Calculated properties

36H-SiC (space group P3m1) | hybrid DFT (HSE06) | calculated energy gap: 2.72 eV; vs experiment: SiC (6H, P63mc): band gap = 3.0 eV (300 K)
Immm RbO(011) on I41/a AgTcO4(101) | r²SCAN+rVV10 | work of separation: 0.685 J/m^2 | shortest nearest-neighbour distance across the interface: 2.32 Å | interfacial dipole shift: -3.16 eV
PtTeS on MoS2 | r²SCAN+rVV10 with HSE06 band edges (remark: this method failed a lab check: barrier for holes) | valence band lineup (bottom layer measured from the top layer): 0.224 eV
RhSi on an InGaAs2 (001) substrate | r²SCAN with HSE06 band edges (remark: this method failed a lab check: a barrier's change between two contacts on one III–V crystal; this method failed a lab check: a barrier's change between two nitrides or other such compounds on Si or Ge) | Schottky barrier to the conduction band: -0.122 eV | Schottky barrier to the valence band: 0.641 eV
t-ZrO2 (100)/Bi12SiO20 (110) interface | r²SCAN+rVV10 with HSE06 band edges | valence band lineup (film measured from the substrate): -0.824 eV | conduction band lineup (film measured from the substrate): 1.50 eV
Cs (110)/InBi (102) | r²SCAN+rVV10 | work of separation: 1.01 J/m^2 | shortest nearest-neighbour distance across the interface: 3.52 Å | work function difference (film minus the substrate): -2.08 eV
BaNbO3 (100)/NaF (100) | r²SCAN+rVV10 | shortest nearest-neighbour distance across the interface: 2.24 Å | interfacial dipole shift: 1.09 eV
Fm-3m Rh2P(110) on Pmc21 AlGaN2(100) [wurtzite (11-20)] | r²SCAN+rVV10 with HSE06 band edges (remark: this method failed a lab check: a barrier's change between two metals on one substrate) | Schottky barrier to the conduction band: 2.25 eV | Schottky barrier to the valence band: 2.13 eV
Ca (100)/TaC (100) | r²SCAN+rVV10 | work of separation: 1.40 J/m^2 | shortest nearest-neighbour distance across the interface: 2.54 Å | work function difference (film minus the substrate): -0.736 eV
CdCl2 (0001)/trigonal La2O3 (0001) | r²SCAN+rVV10 | work of separation: 0.372 J/m^2 | shortest nearest-neighbour distance across the interface: 3.25 Å | interfacial dipole shift: -0.431 eV
Ti (10-11)/tetragonal PbTiO3 (100) | r²SCAN+rVV10 | shortest nearest-neighbour distance across the interface: 1.96 Å | interfacial dipole shift: 0.483 eV
NaI (100)/tetragonal GeO2 (100) interface | r²SCAN+rVV10 with HSE06 band edges | valence band lineup (film measured from the substrate): 3.29 eV | conduction band lineup (film measured from the substrate): 4.01 eV
Ag2F (10-10)/SrN6 (001) Schottky contact | r²SCAN+rVV10 with HSE06 band edges (remark: this method failed a lab check: a barrier's change between two metals on one substrate) | Schottky barrier to the conduction band: 2.78 eV | Schottky barrier to the valence band: 2.14 eV
AlGaAs2 (100) [zincblende (110)]/CuGaO2 (01-12) interface | r²SCAN+rVV10 with HSE06 band edges | valence band lineup (film measured from the substrate): 0.812 eV | conduction band lineup (film measured from the substrate): 0.122 eV
SiO2 (101) [P41212]/TiS2 (0001) | r²SCAN+rVV10 | work of separation: 0.890 J/m^2 | shortest nearest-neighbour distance across the interface: 1.64 Å | interfacial dipole shift: 1.56 eV
Ru (0001)/CaF2 (111) | r²SCAN+rVV10 (remark: this method failed a lab check: work of separation) | work of separation: 0.583 J/m^2
In (110)/YbIn (100) | r²SCAN+rVV10 | work of separation: 1.81 J/m^2 | shortest nearest-neighbour distance across the interface: 3.13 Å | work function difference (film minus the substrate): 1.11 eV
P-3m1 SnS2(0001) on R-3m Sb2Te2Se(0001) | r²SCAN+rVV10 with HSE06 band edges | valence band lineup (film measured from the substrate): -2.16 eV | conduction band lineup (film measured from the substrate): -0.0836 eV
NaAlF4 (010)/MgF2 (100), fit 2 | r²SCAN+rVV10 | work of separation: 0.253 J/m^2 | shortest nearest-neighbour distance across the interface: 2.31 Å | interfacial dipole shift: -0.519 eV
La on a ZnS (110) substrate | DFT (r2SCAN) | areal energy density of the interface: -4.86 J/m^2
Sb3Ta electrode on Al2O3 | DFT (r2SCAN) (remark: a learned potential made the glass) | Φm of the separated electrode: 4.49 eV | W_sep (unrelaxed): 0.208 J/m^2
interface of AgTaO3 with LaAl0.25Sc0.75O3, coherently strained to (001)-oriented LaAl0.25Sc0.75O3 | a dielectric-dependent hybrid+SOC | valence band lineup (first layer measured from the second layer): 0.609 eV | calculated energy gap of the first layer: 3.23 eV | calculated energy gap of the second layer: 6.28 eV
CoSi2 on an InAs (100) substrate | DFT (r2SCAN) | areal energy density of the interface: 1.87 J/m^2
ZrO2/4H-SiC interface | DFT (r2SCAN) (remark: a learned potential made the glass) | density ρ of the insulating film: 5.26 g/cc | high-frequency dielectric constant of the insulator: 4.53